## defect complex V_O + 2 F near the heterointerface of an amorphous ZrO2 film on amorphous Al2O3, d_int = 0.1 Å (in a-Al2O3, from interface #1)
TASK results
remark: one site in one model; one charge is only metastable; the glass itself may hold the carrier; a nearby site is lower; a lower state of another sort isn't counted; includes a wider rearrangement of the stack; involves a charge at which the stack's own anions bond to each other; its depth differs with its charge; the same calculation in HSE06 missed its lab check
defect level (+2/0) above E_V of a-ZrO2: 0.00 eV